Q: What does r2SCAN+rVV10 give for Tl6SCl4 (P4/mnc)?
A: The Tl RMS displacement per axis at 0 K is 0.047 Å, the S RMS displacement per axis at 0 K is 0.058 Å and the Cl RMS displacement per axis at 0 K is 0.070 Å.

Task: estimate the DFT (r2SCAN) result for Cd4Be3Si3O12S (P-43n).
Answer: Cd RMS displacement per axis at 0 K 0.040 Å, Be RMS displacement per axis at 0 K 0.058 Å, Si RMS displacement per axis at 0 K 0.041 Å, O RMS displacement per axis at 0 K 0.056 Å and S RMS displacement per axis at 0 K 0.050 Å

Task: estimate the DFT (r2SCAN) result for Sr3MgGe2O8 (C2/c).
Answer: Sr RMS displacement per axis at 0 K 0.044 Å, Mg RMS displacement per axis at 0 K 0.050 Å, Ge RMS displacement per axis at 0 K 0.035 Å and O RMS displacement per axis at 0 K 0.063 Å

Q: What does DFT (r2SCAN) give for Li2Ag3PuO6 (C2/m)?
A: The Li RMS displacement per axis at 0 K is 0.089 Å, the Ag RMS displacement per axis at 0 K is 0.043 Å, the Pu RMS displacement per axis at 0 K is 0.027 Å and the O RMS displacement per axis at 0 K is 0.059 Å.